gaseous GeF4(NMe3), name: tetrafluoro(trimethylamine)germanium; G0W0@ωB97X-D3(BJ)//ωB97X-D3(BJ); negative of the energy of occupied level 1 relative to vacuum, counted from the highest, degenerate levels grouped: 11.9 eV; negative of the energy of occupied level 2 relative to vacuum, counted from the highest, degenerate levels grouped: 13.7 eV; negative of the energy of occupied level 3 relative to vacuum, counted from the highest, degenerate levels grouped: 14.3 eV; negative of the energy of occupied level 4 relative to vacuum, counted from the highest, degenerate levels grouped: 14.3 eV; negative of the energy of occupied level 5 relative to vacuum, counted from the highest, degenerate levels grouped: 14.3 eV; negative of the energy of occupied level 6 relative to vacuum, counted from the highest, degenerate levels grouped: 15.0 eV
AlN (aluminium nitride), N monovacancy neighboring a Ga-on-Al substitution, charge +2, spin 1/2, about Cs symmetry, nucleus: Al with 4 N at 1.87 to 1.91 Å, 3.02 Å from the atom with the most spin, mean of 2 alike; DFT-HSE06; N↑ − N↓ in the atom's Voronoi cell: 0.004 electrons; s-orbital spin population in the atom's PAW sphere: 0.001 electrons; atomic p spin population ρ$_p$ (PAW sphere): 0.001 electrons; d-projected spin magnetization within the atom's PAW sphere: 0.001 electrons
V at the Σ19 (116)[1$\bar{1}$0] STGB in bcc Mo, one solute atom per 0.61 nm²; DFT-PBEsol (remark: only its sign in r2SCAN was checked against measurements); Rice-Wang change in work of separation per solute atom, solute left in its as-cleaved position (negative if embrittling): 0.54 eV
γ-InSe:Cl (R3m) with 3.12% of Se replaced by Cl (5.3 × 10^20 cm^-3), bulk layered crystal, periodic array of neutral dopants, site beside 3 In (in its layer's upper half, along z), at the undoped r2SCAN+rVV10 lattice, no spin-orbit coupling; TASK on r²SCAN+rVV10 geometries (remark: the same calculation in HSE06 missed its lab check); computed energy gap change due to doping, between the band edges of host character: -0.043 eV
amorphous In-Ga-O with In:Ga = 2:1, O atom (bonded to 2 In and 1 Ga; to 3 In and 1 Ga without the defect; 2.89 Å from the defect) at an O vacancy (charge +2; the missing O was bonded to 2 In and 1 Ga; nearest metals In at 2.0 Å, In at 2.1 Å, Ga at 2.4 Å, In at 2.9 Å and Ga at 3.4 Å); LAK on r²SCAN geometries (remark: such values missed their lab check; a learned potential made the glass; includes a lasting rearrangement of the glass); ¹⁷O NMR quadrupolar coupling parameter C_Q: 4.04 MHz
monoclinic hafnium dioxide (space group P2$_1$/c, no. 14), O monovacancy neighboring a S-on-O substitution, on the O site with 3 Hf neighbours at a mean 2.08 Å and the O site with 3 Hf neighbours at a mean 2.08 Å, net spin 1 μB at charge +3 and 0 μB at charge +2, in a metastable form at charge +3; DFT-HSE06 (remark: it has rearranged away from the named sites; one charge is never the lowest (negative U)); triple donor level (3+/2+) above E$_v$: 0.74 eV; triple donor level (3+/2+) below E$_c$: 4.98 eV
SiCl$_4$* → SiCl$_3$* + Cl* on F-precovered, Si-terminated tetragonal MoSi$_2$(112) (14.5 F/nm²), 1.24 nm² cell; r²SCAN+rVV10//rev-vdW-DF2 (remark: the same calculation in rev-vdW-DF2 missed its lab check on clean surfaces' barriers; the surface itself rearranges; the layer has a lower arrangement that the search missed; the saddle has no imaginary mode on a rigid slab; may include a further rebuilding of the surface; the saddle is mainly another motion than the bond's breaking); barrier height from the adsorbed reactant to the transition state: 3.41 eV
solid Lu(C9H19N2)(C5Me5)2 (C9H19N2 has SMILES CCC(=NC(C)C)[N-]C(C)C), molecular crystal, space group P21/c, 4 formula units per primitive cell, hypothetical packing copied from the Y analogue; r²SCAN-D4//rev-vdW-DF2 (remark: the same calculation in rev-vdW-DF2 missed its lab check on differences between like compounds); electronic sublimation energy (no vibrational corrections): 130.3 kJ/mol; estimated sublimation enthalpy ΔH$_{sub}$ at 298 K (static ΔE$_{sub}$ − 2RT): 125.4 kJ/mol; D4 contribution to ΔE$_{sub}$ (static): 92.1 kJ/mol